Within DFT-r2SCAN, Re on Sc's site in ScAl7N8 [Cm] (an ordered alloy) (remark: the spin is unsure) is found to have a local moment on the Re atom (charge +3, in its PAW sphere) of 0.73 μB, a local moment on the Re atom (charge +2, in its PAW sphere) of 1.51 μB and a local moment on the Re atom (charge +1, in its PAW sphere) of 0.80 μB.
Within DFT-r2SCAN, interstitial Ti in monoclinic HfO2 [P21/c] (net spin 0 μB at charge 0 and 1 μB at charge -1) (remark: the spin is unsure; a lower electronic state was found; the host also self-traps holes; such values missed their lab check) is found to have an emission width at 0 K (hole capture at charge -1) of 0.40 eV.
Within HSE06 (partly with r2SCAN force constants) + T-matrix and Boltzmann transport, Se_N in wurtzite GaN (charge state +1, free-carrier scattering neglected, defect concentration 1 × 10²⁰ cm⁻³) (remark: the same calculation in r2SCAN missed its lab check on dopants that give free carriers; the defect's scattering is probably a little low) is found to have a mean phonon-defect scattering rate (1 THz) of 0.071 ns⁻¹, a mean phonon-defect scattering rate (1.5 THz) of 0.46 ns⁻¹, a mean phonon-defect scattering rate (2 THz) of 2.1 ns⁻¹, a mean phonon-defect scattering rate (3 THz) of 66 ns⁻¹, a mean phonon-defect scattering rate (4 THz) of 82 ns⁻¹ and a mean phonon-defect scattering rate (6 THz) of 56 ns⁻¹.
the gas-phase dissociation TiMe2 → TiMe + CH3 was studied in ωB97M-V//ωB97X-D3(BJ) (remark: not checked against measurements), where its bond dissociation energy at 0 K equals 2.71 eV.
The reaction WF6 → WF5* + F* (opening one of the surface's Si-O bonds) on a-SiO2 with a surface OH coverage of 4.1 per nm² (supercell area 1.45 nm², p_gas = 10 Pa) was studied in transition-state theory on r2SCAN+rVV10 (remark: this method missed its lab check on sticking probabilities; one patch of a glass that a learned potential made; the slab has a lower form; with estimated vibrations), where its log10 of the prefactor of the reaction from the adsorbed state in s⁻¹ (250 °C) equals 10.6 and its log10 of the rate constant of the reaction from the adsorbed state in s⁻¹ (250 °C) equals 3.3.
Interstitial H at the (3,1) single Shockley stacking fault on the (0001) plane of hexagonal SiC [#186] (4H, Zhdanov symbol read toward the Si-face, q = +1, referenced to its lowest-energy site in bulk on the low-energy side of the polar stacking fault) was studied in r2SCAN (VASP) (remark: not checked against measurements; a relaxation didn't converge; uncertain by about 0.005 eV from the potential step across the fault), where its site energy (0.3 Å from the fault's middle towards the cation face, beside 1 C) equals 0.079 eV, its site energy (0.5 Å from the fault's middle towards the anion face, beside 1 C) equals 0.057 eV, its site energy (1.9 Å from the fault's middle towards the cation face, beside 1 C) equals 0.256 eV, its site energy (2.3 Å from the fault's middle towards the anion face, beside 1 C) equals 0.004 eV, its site energy (3.3 Å from the fault's middle towards the cation face, beside 1 C) equals 0.072 eV and its site energy (4.3 Å from the fault's middle towards the anion face, beside 1 C) equals 0.017 eV.
rutile TiO2 with 1 Y for Ti and 1 interstitial H in 16 formula units (lowest arrangement found, stress-free, space group P1, the ideal rutile cell's axes a ≤ b, single domain at 0 K and fixed strain) was studied in DFT (LDA) (remark: the same calculation in r2SCAN+rVV10 missed its lab check; the rutile cell can't hold a distortion that may lower it; the cell is polar, so this may be a frozen ferroelectric's response; undoped rutile TiO2 comes out much too soft), where its lowest principal static permittivity equals 135, its middle principal static permittivity equals 170 and its highest principal static permittivity equals 254.
Within r2SCAN ΔSCF on r2SCAN+rVV10 geometries, a surface W atom (bonded to 10 W, and to O of the adsorbate; level with the adsorbate-free surface's top heavy atom; one of 2 alike) beside reacted N2O (split into N2 (on W) and O (on W)) on bare W(110) (coverage 0.88 per nm²) (remark: its lab check passed, but had no case like this; other products may be lower) is found to have a core-level W 4f7/2 binding energy (from the Fermi level, calibrated to one measured line) of 31.30 eV, a core-level W 4f7/2 binding-energy shift (relative to the substrate's own line) of -0.09 eV, an initial-state part of the W 4f7/2 shift (relative to the substrate's own line) of 0.03 eV and a final-state (screening) part of the W 4f7/2 shift (relative to the substrate's own line) of -0.12 eV.
The reaction [C4H9S]* + Ru(tmm)(CO)3 → [C4H9S]Ru(tmm)(CO)2* + CO (Ru(tmm)(CO)3 = tricarbonyl(trimethylenemethane)ruthenium) at a full inhibitor layer of butanethiol (bound by BuSH + OH* → C4H9S* + H2O; 3.0 per nm²), less one molecule per cell, on hydroxylated m-ZrO2(-111) with 4.5 bridging OH/nm² (1.33 nm² of surface per supercell) was studied in optB88-vdW//r2SCAN+rVV10 (remark: not checked against measurements), where its reaction energy (from the separated reactants to the adsorbed products) equals -0.32 eV and its reaction energy (from the separated reactants to the separated products) equals -0.15 eV.
Within DFT-PBEsol, B substituting for Si at the Σ9 (221)[1-10] symmetric tilt grain boundary in fluorite CoSi2 (A = 1.27 nm² per solute) (remark: not checked against measurements) is found to have a segregation energy from a substitutional site in bulk CoSi2 (negative if bound) (most stable site) of -1.19 eV.
Within DFT-r2SCAN, the perfect 60° dislocation in CdTe [F-43m] (Burgers vector 1/2⟨110⟩, line along ⟨110⟩, glide plane (111), lowest core structure found, dipole array with cores 22 Å apart) (remark: not checked against measurements) is found to have a shortest Cd-Te bond (at the Te core) of 2.74 Å, a longest Cd-Te bond (at the Te core) of 3.04 Å and a Te-Te bond length (at the Te core) of 2.82 Å.
Within r2SCAN with HSE06 band edges, Fe_Si in tetragonal GeSi3 [#115] (ordered alloy, Wyckoff 2g, site coordination 2 Si + 2 Ge, d_avg = 2.38 Å, all Δμ = 0 vs. the pure elements) (remark: not checked against measurements) is found to have a formation energy with Fermi level in mid gap of 2.42 eV and a most stable charge with Fermi level in mid gap of 0.00 e.